First-principles data

According to PBEsol, Fe$_{25}$Ir$_2$ in Immm, no. 71 (dopants close together) (remark: doubtful) has a d$_{min}$(Ir–Ir) of 2.562 Å.
At the r2SCAN level, Cu$_7$IrAl$_8$O$_{16}$ in P2/m, no. 10 (dopants far apart) shows a d$_{min}$(Ir–Ir) of 5.674 Å.
At the r2SCAN level, Ta$_4$Co$_7$IrAl$_4$ in Amm2, no. 38 (pair in the middle configuration) shows a d$_{min}$(Ir–Ir) of 4.223 Å.